First-principles data

* zinc-blende carborundum, (V_{C}–O_{C}) defect complex, 3C polytype, charge +1, spin 1/2, about Cs symmetry, nucleus: Si with 4 C at 1.88 to 1.91 Å, 3.06 Å from the atom with the most spin, mean of 2 alike: HSE06 (remark: the isotropic part lacks core polarization) ²⁹Si isotropic hyperfine coupling constant -7.91 MHz, axial spin-dipolar term b of the ²⁹Si A-tensor (A∥ = a_iso + 2b) -1.22 MHz